DFT results

non-crystalline InGaZnO$_{4}$ formed by cooling at 3 kelvin per picosecond, In atom (bonded to 6 O; 2.44 Å from the defect) at an O vacancy holding two H (charge +2; as one H on metal and a hydroxyl; the missing O was bonded to 2 In and 1 Zn; nearest metals In at 2.1 Å, Zn at 2.1 Å, In at 2.2 Å, Ga at 2.9 Å and Zn at 3.4 Å) | DFT (r2SCAN) (remark: not checked against measurements; a learned potential made the glass; without the cell's charged background, about 0.2 eV higher per unit of positive charge; with the core hole its sign may differ) | initial-state In 1s binding energy relative to the average for indium in the defect-free film: 0.04 eV | In 1s BE shift (initial state only, same atom, defective minus pristine): 0.40 eV